Computed values

| Formula | Space group | Case | Functional | Result |
|---|---|---|---|---|
| NbTaO5(100) surface | Pmn2_1, no. 31 | 9.6 Å film | PBEsol | average nearest-neighbour interatomic distance 1.873 Å; slab thickness between the outermost nuclei 8.606 Å; separation of the closest pair of atoms 1.787 Å |
| K2NiF4-type MnK2F4(001) surface | - | 13.1 Å film | PBEsol | average nearest-neighbour interatomic distance 2.253 Å; slab thickness between the outermost nuclei 10.72 Å; separation of the closest pair of atoms 2.069 Å |
| MoSSe | C2/m, no. 12 | two-dimensional (2D) nanosheet, 2 layers | PBE+D3(BJ) | average nearest-neighbour interatomic distance 2.441 Å; vertical distance between the top and bottom atoms 9.737 Å; average layer spacing d_avg 6.288 Å |
| TaTiSi4(110) surface | F222, no. 22 | 4.2 Å film | PBE | average nearest-neighbour interatomic distance 2.519 Å; slab thickness between the outermost nuclei 2.337 Å; separation of the closest pair of atoms 2.474 Å |